DFT results

Crystal  Space group  System  Method  Remark  Result
RuAl  #221  substitutional V on the Ru sublattice at an anti-phase boundary on (110), R = 1/2[1-11], after in-plane sliding away from the ideal structure  RPBE on r2SCAN geometries  not checked against measurements; the reference site may not be converged; the guest's magnetic state differs between sites  segregation energy at the site closest to the fault plane (negative = bound) -0.212 eV
wurtzite GaN  P63mc  interstitial Ge, in the lowest form on its migration path  r2SCAN  a rival form or path lies close; not checked against measurements  Ω_rel for q = +2 with E_F at the valence-band maximum 21.1 Å3; defect relaxation volume in charge state +2 at E_F = E_CBM 32.5 Å3
the reaction CH3CO* → CH3C* + O* on Mo(321)  -  -  r2SCAN+rVV10//rev-vdW-DF2  the same calculation in rev-vdW-DF2 missed its lab check  E_TS − E_IS, with the adsorbed reactant as initial state 0.29 eV
amorphous InGaZnO4 (cooled at 3 K/ps)  -  Zn atom (neighbours O at 1.94, 2.00, 2.04 and 2.14 Å; H at 1.66 Å; nearest metal Ga at 2.80 Å; 1.66 Å from the defect) at interstitial H (charge 0; as H on metal; nearest metals Zn at 1.7 Å, Ga at 2.2 Å, Ga at 2.7 Å, In at 2.9 Å and Zn at 3.2 Å)  r2SCAN  a learned potential made the glass; this form is never the stable one in HSE06  s-projected atomic spin population (PAW sphere) -0.008 electrons; atomic p spin population (PAW sphere) 0.015 electrons; net spin of d character in the atom's projector augmented-wave sphere 0.084 electrons